A nitrogen substitutional on oxygen paired with a lithium substitutional on zinc (N_O–Li_Zn) in IGZO (P2/m) (ordered-cation cell, O site, neighbours 2 Ga + 2 Zn, d_avg = 2.03 Å, M = 0 μB (q = 0), M = 1 μB (q = -1), metastable at q = 0) was studied in DD-r²SCAN + one-dimensional multiphonon theory with HSE06 coupling (remark: one charge is never the lowest (negative U); a lower electronic state was found; other routes probably dominate; near or past the s-wave limit, so it only shows fast capture; such values missed their lab check badly, and real capture can be far faster), where its direct multiphonon capture cross-section at 300 K (hole capture at charge -1) equals 7e-14 cm².

Within DD-r²SCAN + one-dimensional multiphonon theory with HSE06 coupling, C on N's site next to a vacancy of N in beta-Si3N4 (P63/m) (on the N site with 3 Si neighbours at a mean 1.73 Å and the N site with 3 Si neighbours at a mean 1.74 Å, net spin 0 μB at charge +2 and 1 μB at charge +1, in a metastable form at charge +1) (remark: one charge is never the lowest (negative U); from an extrapolated curve; other routes probably dominate; depends on where the coupling is taken; such values missed their lab check badly, and real capture can be far faster) is found to have a direct multiphonon capture cross-section at 300 K (electron capture at charge +2) of 4e-24 cm².

Within DD-r²SCAN + one-dimensional multiphonon theory with HSE06 coupling, a zinc substitutional on titanium (Zn_Ti) in rutile titanium dioxide (overall spin moment 1 μB when the defect charge is -1, 0 μB when it is -2) (remark: one charge is never the lowest (negative U); depends on the cell's size; other routes probably dominate; such values missed their lab check badly, and real capture can be far faster) is found to have a direct multiphonon capture cross-section at 300 K (electron capture at charge -1) of 5.4e-24 cm².

Within DD-r²SCAN + one-dimensional multiphonon theory with HSE06 coupling, silver at an interstitial site (Ag_i) in alpha-alumina (overall spin moment 0 μB when the defect charge is +1, 1 μB when it is 0) (remark: the same atoms are lower as another defect; one charge is never the lowest (negative U); from an extrapolated curve; near or past the s-wave limit, so it only shows fast capture; such values missed their lab check badly, and real capture can be far faster) is found to have a direct multiphonon capture cross-section at 300 K (electron capture at charge +1) of 3.5e-12 cm².

Sodium at an interstitial site paired with a germanium substitutional on silicon (Na_i–Ge_Si) in low quartz (silica) (N↑ − N↓ equivalent to 0 μB at q = +1 and 1 μB at q = 0, higher-lying local minimum at q = +1) was studied in r²SCAN + one-dimensional multiphonon theory with HSE06 coupling (remark: one charge is never the lowest (negative U); one vibration describes it poorly; from an extrapolated curve; near or past the s-wave limit, so it only shows fast capture; such values missed their lab check badly, and real capture can be far faster), where its direct multiphonon capture cross-section at 300 K (electron capture at charge +1) equals 1.2e-13 cm².

A zirconium-site vacancy paired with an oxygen-site vacancy (V_Zr–V_O) in HZO (Pc) (O site, 1 Hf + 2 Zr neighbours at a mean 2.11 Å, net moment 0 μB at charge -2 and 1 μB at charge -3) was studied in DD-r²SCAN + one-dimensional multiphonon theory with HSE06 coupling (remark: such values missed their lab check badly, and real capture can be far faster), where its direct multiphonon capture cross-section at 300 K (electron capture at charge -2) equals 3.8e-18 cm².

Fe on Ga's site next to a vacancy of N in wurtzite GaN (P63mc) (net spin 4 μB at charge +2 and 5 μB at charge +1) was studied in HSE06 + one-dimensional multiphonon theory (remark: from an extrapolated curve; other routes probably dominate; such values missed their lab check badly, and real capture can be far faster), where its direct multiphonon capture cross-section at 300 K (electron capture at charge +2) equals 2.7e-18 cm², its direct multiphonon capture cross-section at 150 K (electron capture at charge +2) equals 9.2e-20 cm², its direct multiphonon capture cross-section at 450 K (electron capture at charge +2) equals 3.3e-17 cm², its direct multiphonon capture coefficient at 300 K (electron capture at charge +2) equals 7.1e-11 cm³/s and its activation energy of the capture cross-section near 300 K (electron capture at charge +2) equals 0.15 eV.

A carbon substitutional on oxygen (C_O) in A-type lanthanum oxide (overall spin moment 2 μB when the defect charge is 0, 1 μB when it is -1) was studied in HISS + one-dimensional multiphonon theory with HSE06 coupling (remark: the carrier changes its orbital on the way; such values missed their lab check badly, and real capture can be far faster), where its direct multiphonon capture cross-section at 300 K (electron capture at charge 0) equals 1.5e-23 cm².